First-principles data

We ran transition-state theory on optB88-vdW//r2SCAN+rVV10 on the reaction Ru(tmm)(CO)3 → Ru(tmm)(CO)2* + CO (Ru(tmm)(CO)3 = tricarbonyl(trimethylenemethane)ruthenium) on (101) surface of α-cristobalite SiO2 with an areal chlorine density of 4.9 nm⁻² (surface cell area 1.63 nm², p = 10 Pa) (remark: r2SCAN+rVV10 missed its lab check on sticking probabilities) and found that its kB T² d ln k/dT for the reaction from the adsorbed state at 250 °C is 1.72 eV, its lg(k/s⁻¹) for the reaction starting from the adsorbed state, 250 °C is -2.3, its log10 of the reverse rate constant in s⁻¹ at 250 °C is 10.6 and its decadic logarithm of the reaction probability per incident molecule at 250 °C is -14.8.
When the reaction N-H* + Hf(NO3)4 → N-Hf(NO3)3* + HNO3 at a full inhibitor layer of acetic acid (bound by AcOH + NH2* → C2H3O2* + NH3; 4.3 per nm²), less one molecule per cell, on amorphous Si3N4 with 4.3 NH2 and 4.3 NH per 100 Å² of surface (surface cell area 1.16 nm², p = 10 Pa) is calculated with transition-state theory on HSE06-D3(BJ)//r2SCAN+rVV10 (remark: not checked against measurements; its edge-sharing tetrahedra may be unusually reactive; one patch of a glass that a learned potential made; the slab has a lower form; with estimated vibrations), the kB T² d ln k/dT for the reaction from the adsorbed state at 250 °C is 1.35 eV, the lg(k/s⁻¹) for the reaction starting from the adsorbed state, 250 °C is 0.1, the log10 of the reverse rate constant in s⁻¹ at 250 °C is 4.2 and the decadic logarithm of the reaction probability per incident molecule at 250 °C is -9.4.
When the reaction Ru(tmm)(CO)3 → Ru(tmm)(CO)2* + CO* (Ru(tmm)(CO)3 = tricarbonyl(trimethylenemethane)ruthenium) at a full inhibitor layer of 1-hexyne (bound by BuCCH → C6H9* + ½ H2; 5.6 per nm²) on bare TiN(100) slab (surface cell area 1.78 nm², p = 10 Pa) is calculated with transition-state theory on rev-vdW-DF2//r2SCAN+rVV10 (remark: not checked against measurements; a higher saddle may lie on the way; a spectator ligand has slipped on or left its metal; an unconfirmed saddle; its electronic state is in doubt; the inhibitors move aside, over an unknown barrier; with estimated vibrations), the kB T² d ln k/dT for the reaction from the adsorbed state at 250 °C is 2.83 eV, the lg(k/s⁻¹) for the reaction starting from the adsorbed state, 250 °C is -16.0 and the log10 of the gross forward rate per site in s⁻¹ at 250 °C, not corrected for the reverse reaction is -27.0.
We ran transition-state theory on rev-vdW-DF2//r2SCAN+rVV10 on the reaction O-H* + HfI4 → O-HfI3* + HI on amorphous Al2O3 with 7.2 OH per nm² (1.11 nm² cell, gas at 10 Pa) (remark: this method missed its lab check on sticking probabilities; a higher saddle may lie on the way; a lower path may exist; includes a surface proton's move; one patch of a glass that a learned potential made; other bonds change too; the slab has a lower form) and found that its kB T² d ln k/dT for the reaction from the adsorbed state at 250 °C is 0.65 eV and its lg(k/s⁻¹) for the reaction starting from the adsorbed state, 250 °C is 6.2.
When the reaction [C2H3O2]* + HfCp2Me2 → Me* + [C2H3O2]Hf(C5H5)2Me* (HfCp2Me2 = bis(cyclopentadienyl)dimethylhafnium) at a full inhibitor layer of acetic acid (bound by AcOH → C2H3O2* + ½ H2; 7.4 per nm²) on clean W(110) (surface cell area 1.48 nm², p = 10 Pa) is calculated with transition-state theory on r2SCAN+rVV10 (remark: not checked against measurements; from a constrained structure, not a true saddle; with estimated vibrations), the kB T² d ln k/dT for the reaction from the adsorbed state at 250 °C is 6.92 eV, the log10 A (s⁻¹), reaction from the adsorbed state, 250 °C is 10.0, the lg(k/s⁻¹) for the reaction starting from the adsorbed state, 250 °C is -56.6 and the decadic logarithm of the reaction probability per incident molecule at 250 °C is -70.7.
When the reaction HfI4 → HfI3* + I* on clean Pt(111) (surface cell area 1.07 nm², p = 10 Pa) is calculated with transition-state theory on optB88-vdW//r2SCAN+rVV10 (remark: r2SCAN+rVV10 missed its lab check on sticking probabilities; its electronic state is in doubt), the kB T² d ln k/dT for the reaction from the adsorbed state at 250 °C is 0.07 eV, the lg(k/s⁻¹) for the reaction starting from the adsorbed state, 250 °C is 11.4, the log10 of the reverse rate constant in s⁻¹ at 250 °C is 9.2 and the log10 of the gross forward rate per site in s⁻¹ at 250 °C, not corrected for the reverse reaction is 3.9.
When the reaction MoF6 → MoF5* + F* on Ru(0001) with a (2×2) overlayer of 0.25 ML O in hcp hollow sites (surface cell area 1.01 nm², p = 10 Pa) is calculated with transition-state theory on r2SCAN+rVV10 (remark: this method missed its lab check on sticking probabilities), the kB T² d ln k/dT for the reaction from the adsorbed state at 250 °C is 0.05 eV, the log10 A (s⁻¹), reaction from the adsorbed state, 250 °C is 12.4, the lg(k/s⁻¹) for the reaction starting from the adsorbed state, 250 °C is 11.9 and the log10 of the gross forward rate per site in s⁻¹ at 250 °C, not corrected for the reverse reaction is 4.2.
When the reaction Hf(NEtMe)4 → Hf(NEtMe)3* + NEtMe* (Hf(NEtMe)4 = tetrakis(ethylmethylamido)hafnium) at a full inhibitor layer of ethanol (bound by EtOH → C2H5O* + ½ H2; 4.7 per nm²), less one molecule per cell, on bare Cu(111) (1.48 nm² cell, gas at 10 Pa) is calculated with transition-state theory on rev-vdW-DF2//r2SCAN+rVV10 (remark: not checked against measurements; from a constrained structure, not a true saddle; the inhibitors move aside, over an unknown barrier; with estimated vibrations), the kB T² d ln k/dT for the reaction from the adsorbed state at 250 °C is 0.61 eV, the lg(k/s⁻¹) for the reaction starting from the adsorbed state, 250 °C is 5.1 and the log10 of the gross forward rate per site in s⁻¹ at 250 °C, not corrected for the reverse reaction is -4.6.
We ran transition-state theory on r2SCAN+rVV10 on the reaction O-H* + MoO2Cl2 → O-MoO2Cl* + HCl at a full inhibitor layer of butylphosphonic acid (bound by BuPO3H2 + OH* → PC4H10O3* + H2O; 3.3 per nm²), less one molecule per cell, on amorphous HfO2 with 6.7 OH per nm² (1.19 nm² cell, gas at 10 Pa) (remark: not checked against measurements; one patch of a glass that a learned potential made; with estimated vibrations) and found that its kB T² d ln k/dT for the reaction from the adsorbed state at 400 °C is 0.82 eV, its log10 A (s⁻¹), reaction from the adsorbed state, 400 °C is 13.2, its lg(k/s⁻¹) for the reaction starting from the adsorbed state, 400 °C is 7.1, its log10 of the reverse rate constant in s⁻¹ at 400 °C is 10.9 and its decadic logarithm of the reaction probability per incident molecule at 400 °C is -3.3.
We ran transition-state theory on optB88-vdW//r2SCAN+rVV10 on the reaction MoOF4 → MoOF3* + F* at a full inhibitor layer of butanethiol (bound by BuSH → C4H9S* + ½ H2; 5.9 per nm²) on bare Mo(110) (1.54 nm² cell, gas at 10 Pa) (remark: not checked against measurements; from a constrained structure, not a true saddle; its electronic state is in doubt; the adsorbed precursor is ionized, so this holds only at about one per cell; the inhibitors move aside, over an unknown barrier; the top may be a constrained point on the way into the layer; with estimated vibrations) and found that its kB T² d ln k/dT for the reaction from the adsorbed state at 400 °C is 1.79 eV, its lg(k/s⁻¹) for the reaction starting from the adsorbed state, 400 °C is -1.2 and its log10 of the gross forward rate per site in s⁻¹ at 400 °C, not corrected for the reverse reaction is -5.1.
We ran transition-state theory on rev-vdW-DF2//r2SCAN+rVV10 on the reaction O-H* + MoO2Cl2 → O-MoO2Cl* + HCl at a full inhibitor layer of bis(dimethylamino)dimethylsilane (bound by SiMe2(NMe2)2 + H* → SiC4H12N* + C2H7N; 2.3 per nm²), less one molecule per cell, on hydroxylated monoclinic ZrO2(-111), with 4.5 bridging OH per nm² (1.33 nm² cell, gas at 10 Pa) (remark: not checked against measurements; from a constrained structure, not a true saddle; the true top may be higher; with estimated vibrations) and found that its kB T² d ln k/dT for the reaction from the adsorbed state at 400 °C is 0.65 eV, its lg(k/s⁻¹) for the reaction starting from the adsorbed state, 400 °C is 8.4, its log10 of the reverse rate constant in s⁻¹ at 400 °C is 8.4 and its decadic logarithm of the reaction probability per incident molecule at 400 °C is 0.0.